Calculated properties

## Cd3Zn3S2Te4 in P3m1, +1.12% shear strain between [1-100] and [0001]
DFT-HSE06 results
wavenumber of the lowest-lying optical phonon at the Brillouin zone centre (negative if imaginary): 21.88 cm^-1

## Ir₃Au in R-3m, -1% biaxial strain in the (0001) plane
DFT-PBEsol results
wavenumber of the lowest-lying optical phonon at the Brillouin zone centre (negative if imaginary): 58.96 cm^-1

## Cu₃CdZn₂Te₆ in P3m1
MACE-MPA-0 (machine-learned potential) results
wavenumber of the lowest-lying optical phonon at the Brillouin zone centre (negative if imaginary): 19.41 cm^-1

## Cd₃TeS₂ in C2
DFT-PBEsol results
wavenumber of the lowest-lying optical phonon at the Brillouin zone centre (negative if imaginary): 23.69 cm^-1

## cubic antiperovskite Ca₃SnO
rev-vdW-DF2 results
wavenumber of the lowest-lying optical phonon at the Brillouin zone centre (negative if imaginary): 114.1 cm^-1

## rock-salt GaN, +4.5% biaxial strain in the (110) plane
DFT-PBEsol results
wavenumber of the lowest-lying optical phonon at the Brillouin zone centre (negative if imaginary): -153.1 cm^-1

## W2AlC in P63/mmc
PET-MAD-S 1.6 (machine-learned potential) results
wavenumber of the lowest-lying optical phonon at the Brillouin zone centre (negative if imaginary): 51.74 cm^-1

## Mg₂CdZnTe₄ in I-42m
DFT-PBEsol results
wavenumber of the lowest-lying optical phonon at the Brillouin zone centre (negative if imaginary): 44.39 cm^-1
average ε_∞: 7.088
mean κ_lat (T = 300 K): 5.428 W/(m K)
basal-plane (⊥ c) lattice thermal conductivity at room temperature: 5.638 W/(m K)
mean κ_lat of the monoisotopic crystal at room temperature: 5.539 W/(m K)
orientationally averaged refractive index in the long-wavelength limit: 2.662